Calculated properties

amorphous In-Ga-Zn-O (In:Ga:Zn = 2:1:2), In atom (bonded to 6 O; 3.76 Å from the defect) at an O vacancy holding one H (charge +1; as H on metal; the missing O was bonded to 2 In and 1 Ga; nearest metals In at 2.0 Å, Ga at 2.0 Å, In at 2.1 Å, Ga at 3.2 Å and Zn at 3.6 Å) by r2SCAN (remark: such values missed their lab check, which had only other elements; a learned potential made the glass; includes a lasting rearrangement of the glass) -> ¹¹⁵In quadrupole coupling C_Q (eQV_zz/h) 108 MHz, quadrupole asymmetry parameter η 0.68
amorphous In-Ga-Zn-O (In:Ga:Zn = 10:1:1), In atom (bonded to 6 O; 2.71 Å from the defect) at interstitial H (charge +1; as a hydroxyl; nearest metals In at 2.7 Å, In at 2.7 Å, In at 2.7 Å, In at 3.2 Å and In at 3.2 Å) by r2SCAN (remark: such values missed their lab check, which had only other elements; a learned potential made the glass; the structure isn't a minimum in HSE06) -> ¹¹⁵In quadrupole coupling C_Q (eQV_zz/h) -224 MHz, quadrupole asymmetry parameter η 0.71
amorphous In-Ga-O with In:Ga = 1:1, In atom (bonded to 5 O; 3.50 Å from the defect) at an O vacancy with one H 2.1 Å away (charge -1; as H on metal; the missing O was bonded to 1 In and 2 Ga; the metals nearest to the vacant site are Ga at 1.4 Å, In at 1.7 Å, Ga at 2.5 Å, Ga at 3.4 Å and Ga at 3.4 Å) by r2SCAN (remark: such values missed their lab check, which had only other elements; a learned potential made the glass; the structure isn't a minimum in HSE06; metals trap two of the electrons, and in HSE06 such forms are almost never as stable as charge +1) -> ¹¹⁵In quadrupole coupling C_Q (eQV_zz/h) 122 MHz, quadrupole asymmetry parameter η 0.54
amorphous In-Ga-O with In:Ga = 1:5, In atom (bonded to 5 O; 2.90 Å from the defect) at interstitial H (charge -1; as H on metal; nearest metals Ga at 1.6 Å, Ga at 2.1 Å, In at 2.9 Å, Ga at 3.0 Å and Ga at 3.0 Å) by r2SCAN (remark: such values missed their lab check, which had only other elements; a learned potential made the glass; usually not the lowest form at this charge) -> ¹¹⁵In quadrupole coupling C_Q (eQV_zz/h) 343 MHz, quadrupole asymmetry parameter η 0.74
amorphous In-Ga-Zn-O (In:Ga:Zn = 4:2:3), In atom (with a share of the trapped electrons; neighbours O at 2.14, 2.15 and 2.24 Å; nearest metal Zn at 2.52 Å; 1.83 Å from the defect) at an O vacancy with one H 2.7 Å away (charge -1; as H on metal; the missing O was bonded to 1 In, 1 Ga and 1 Zn; the metals nearest to the vacant site are Zn at 1.8 Å, In at 1.8 Å, In at 2.8 Å, In at 2.9 Å and Ga at 3.1 Å) by LAK on r2SCAN geometries (remark: such values missed their lab check, which had only other elements; a learned potential made the glass; metals trap two of the electrons, and in HSE06 such forms are almost never as stable as charge +1) -> ¹¹⁵In quadrupole coupling C_Q (eQV_zz/h) -465 MHz, quadrupole asymmetry parameter η 0.33
amorphous In-Ga-Zn oxide (In:Ga:Zn = 3:1:1), In atom (bonded to 5 O; 2.06 Å from the defect) at an O vacancy (charge +2; the missing O was bonded to 1 In, 1 Ga and 1 Zn; nearest metals In at 2.1 Å, Ga at 2.1 Å, Zn at 2.4 Å, In at 3.2 Å and Ga at 3.3 Å) by HSE06 on r2SCAN geometries (remark: such values missed their lab check, which had only other elements; a learned potential made the glass) -> ¹¹⁵In quadrupole coupling C_Q (eQV_zz/h) 145 MHz
amorphous In-Zn-O with In:Zn = 2:1, In atom (bonded to 6 O; to 5 O without the defect; 3.38 Å from the defect) at an O vacancy holding two H (charge +2; as one H on metal and a hydroxyl; the missing O was bonded to 1 In and 2 Zn; nearest metals Zn at 1.7 Å, In at 2.1 Å, Zn at 2.5 Å, In at 3.4 Å and In at 3.5 Å) by r2SCAN (remark: such values missed their lab check, which had only other elements; a learned potential made the glass) -> ¹¹⁵In quadrupole coupling C_Q (eQV_zz/h) -286 MHz, quadrupole asymmetry parameter η 0.53
amorphous In-Ga-Zn-O (In:Ga:Zn = 3:2:1), In atom (bonded to 5 O; 2.98 Å from the defect) at interstitial H (charge -1; as H on metal; nearest metals In at 1.8 Å, Ga at 2.5 Å, Zn at 2.7 Å, In at 3.0 Å and Ga at 3.1 Å) by HSE06 on r2SCAN geometries (remark: such values missed their lab check, which had only other elements; a learned potential made the glass; usually not the lowest form at this charge) -> ¹¹⁵In quadrupole coupling C_Q (eQV_zz/h) 130 MHz